Computed values

- C2N2NiS2 in C2/m, no. 12, neutral carbon interstitial, periodic cell with 42 atoms: DFT (LDA) net magnetic moment of the simulation cell (spin only) 9.964 μ_B, maximum local spin moment 1.240 μ_B
- AlNaS3SeZn2 in Cm, no. 8: SCAN+rVV10 effective mass of electrons 0.22 mₑ
- Ag3Al2Au3 in P-62m, no. 189, copper-on-gold substitution, 1-in-9 replacement: DFT-r2SCAN a 7.298 Å, unit-cell parameter c 2.884 Å, mean dopant–neighbour distance over the 12 closest atoms 2.804 Å, per-atom volume change ΔV/V0 -1.378 %
- AgNbS4Ta, neutral silver-on-niobium antisite in a sheet, 28-atom supercell, referenced to the pure elements: optB88-vdW (remark: doubtful: it includes the strain energy of another functional's geometry) defect formation energy 4.66 eV
- Ca6Mg3Cu10Au2Ga9 in C222, close pair: vdW-DF2 average DOS within approximately ±0.4 eV of the Fermi level 0.481 states/eV per atom
- ZrTa3Ir4Si4 in Pm, Mo substituting for Ta (next to 6 Ir, 5 Si and 4 Ta), 1 in 6: DFT-r2SCAN energy of substitution 0.84 eV
- Ti8Al2CN5 in P-3m1, Zn substituting for Al, 16.7% Zn: DFT-r2SCAN average DOS within approximately ±0.4 eV of the Fermi level 0.359 states/eV per atom
- Zn3CdGa2N2O4 in P1: DFT-r2SCAN hole conductivity effective mass (directional harmonic mean) 0.521 mₑ, energy of mixing ΔE_mix (reference states: Zn2GaNO2 and Cd2GaNO2, both in space group Cmc21) 8.846 meV atom⁻¹
- ordered GaSe0.5S0.5, neutral sulfur-on-gallium antisite (next to 1 Ga, 2 S and 1 Se) in a sheet, 32-atom supercell, referenced to the pure elements: vdW-DF2 (remark: doubtful: it includes the strain energy of another functional's geometry) defect formation energy 2.67 eV
- Ba8Pd3Pt2 in C2/m, no. 12, neutral palladium vacancy (site 1 of 2), 26-atom supercell, referenced to the pure elements: DFT-HSE06 (remark: doubtful: it includes the strain energy of another functional's geometry) defect formation energy 0.81 eV
- Heusler InNi2U, hafnium-on-uranium substitution, 1-in-8 replacement: DFT-HSE06 (remark: doubtful: the cells may differ in a second way, such as a distortion that only some of them made, so their differences needn't come from the stated change) average DOS within approximately ±0.4 eV of the Fermi level 0.663 states/eV per atom
- ordered YSc0.75In0.25N2 in P2/m, no. 10, neutral scandium vacancy (site 1 of 2), 32-atom supercell, referenced to the pure elements: BEEF-vdW (remark: doubtful: it includes the strain energy of another functional's geometry) defect formation energy 9.20 eV